Computed values

1. MgMn₂(BO₃)₂ (R-3, #148): r²SCAN+U energy above the ground-state hull 8 meV atom⁻¹, density ρ 3.88 g cm⁻³
2. KNa₂CrBr₆ (R3, #146): r²SCAN+U+rVV10 Cr magnetic moment 2.92 μB
3. BaCu₅Al₂ (Immm, #71): r2SCAN meta-GGA atomic volume 17.4 Å3/atom
4. NbPdGa (P6₃/mmc, #194): r2SCAN meta-GGA V_zz at the Nb nucleus -9.83 ×10²¹ V/m², quadrupole asymmetry parameter for niobium 0.00, unsigned quadrupole coupling constant (QCC) of Nb 76.0 MHz, highest pure quadrupole resonance frequency of niobium 12.7 MHz, V_zz at the Pd nucleus 1.85 ×10²¹ V/m², quadrupole asymmetry parameter for palladium 0.00